Calculated properties

At the LAK on r²SCAN geometries level, an O atom (bonded to 1 In and 2 Ga; 3.18 Å from the defect) at an O vacancy (charge +2; the missing O was bonded to 3 In and 1 Ga; nearest metals In at 2.4 Å, In at 2.5 Å, In at 2.5 Å, Ga at 2.5 Å and Ga at 3.2 Å) in amorphous oxide with a metal composition of In:Ga:Zn = 1:4:1 (remark: such values missed their lab check; a learned potential made the glass; includes a lasting rearrangement of the glass) shows a C_Q(¹⁷O) of 3.48 MHz.

According to LAK on r²SCAN geometries, an O atom (bonded to 1 Ga and 3 Zn; 2.40 Å from the defect) at two interstitial H from a split H2 (charge 0; as one H on metal and a hydroxyl; the metals nearest to either H are Zn at 1.7 Å, Zn at 1.8 Å, Ga at 2.3 Å, Zn at 2.5 Å and In at 2.7 Å) in amorphous oxide with a metal composition of In:Ga:Zn = 1:3:6 (remark: such values missed their lab check; a learned potential made the glass) has a C_Q(¹⁷O) of -3.01 MHz.